compound  space group  system  functional  result
cubic VFe₂Be  Fm-3m  -  SevenNet-0 (machine-learned potential)  formation energy -0.30 eV/atom
trigonal TiGeC₂  P3m1  on the lattice of TiSiC2  PBEsol  average nearest-neighbor distance ⟨d_NN⟩ 1.946 Å; mean Ge-site bond distance (CN = 4) 1.951 Å
trigonal W₂S₃Se  P3m1  +0.5% biaxial strain in the (0001) plane  GFN1-xTB (tight binding)  E(ε) − E(0) 0.619 meV per atom; average in-plane normal stress (+ tensile, − compressive) 1.124 GPa
trigonal Ga₂BAs₃  P3m1  -  r²SCAN  volume per atom 19.8 Å^3/atom
cubic Rb₄Br₃Cl  Im-3m  -  r²SCAN+D4  bulk modulus 19 GPa
Ba4Al2TaNbO12  I4/mmm  -  r²SCAN+rVV10  Voigt–Reuss–Hill shear modulus 118.2 GPa; Young's modulus E in the Hill approximation 290.1 GPa; elastic stiffness coefficient c11 363.7 GPa; elastic stiffness coefficient c12 89.13 GPa; elastic stiffness coefficient c13 112.4 GPa
monoclinic AlB₅N₃As₃  Cm  -  PBEsol  a 5.333 Å; unit-cell edge length b 9.212 Å; unit-cell edge length c 5.367 Å; density 4.632 g cm⁻³; average nearest-neighbor distance ⟨d_NN⟩ 1.726 Å; lattice angle β of the conventional cell 109.0 deg
BiSbTe  P3m1  +4.5% uniaxial strain along [1-100]  PBEsol  volume per atom 32.6 Å^3/atom
monoclinic Al₄SbPAs₂  Pm  -3% biaxial strain in the (001) plane  PBEsol  softest optical mode frequency at q = 0 (negative if unstable) 42.79 cm⁻¹
monoclinic PtPd₃Ge₄  Pm  -3% biaxial strain in the (001) plane  PBEsol  maximum distance from Pt to its first-shell neighbors 3.004 Å; strain perpendicular to the (001) plane 3.818 %
W3Ti2Si4  C2/m  -  MACE-MPA-0 (machine-learned potential)  volume per atom 14.5 Å^3/atom
monoclinic SnGeSb₂TeSe₄  Cm  -  r²SCAN  formation energy -0.21 eV/atom